Computed values

Formula  Case  Theory  Remark  Result
initially bare (111)-oriented Cu2O after a surface uptake of 4.8 × 10¹⁴ HCl/cm²  reaction HCl(g) → HCl(surface, split or whole), 1.24 nm² cell  r2SCAN+rVV10  not checked against measurements; a rebuilt layer, which a real surface needn't reach  ΔEr averaged over coverage from 0 to this value -1.82 eV; mean reaction energy between 2.4 nm⁻² and this coverage -1.59 eV
reactant complex of the gas-phase abstraction Ir(EtCp)(CO)2 + NH2 → Ir(cyclo[C(CH2CH2)CHCHCHCH])(CO)2 + NH3  doublet  r2SCAN-D4//ωB97X-D3(BJ)  not checked against measurements  ΔH_298 with respect to the isolated reactants -15.4 kJ/mol
amorphous InGaO_x (In/Ga = 2/1)  Ga atom (neighbours O at 1.82, 1.85, 2.09 and 2.10 Å; H at 1.55 Å; nearest metal In at 3.20 Å; 1.55 Å from the defect) at an O vacancy holding one H (charge -1; as H on metal; the missing O was bonded to 1 In and 2 Ga; nearest metals Ga at 1.7 Å, Ga at 1.9 Å, In at 1.9 Å, In at 3.2 Å and In at 3.3 Å)  LAK on r2SCAN geometries  such values missed their lab check; a learned potential made the glass; it may ionize in a larger cell; metals trap two of the electrons, and in HSE06 such forms are almost never as stable as charge +1  ⁷¹Ga NMR quadrupolar coupling parameter C_Q -34.0 MHz; electric field gradient asymmetry parameter 0.78
cation-codoped polar orthorhombic HfO2 containing Sc (6.25% of cation sites) and Mo (3.12% of cation sites)  stress-free, one quasi-random Hf29Sc2MoO64 cell  r2SCAN+rVV10  not checked against measurements  lattice parameter a 5.229 angstrom; unit-cell dimension along the b axis 5.008 angstrom; lattice constant c 5.039 angstrom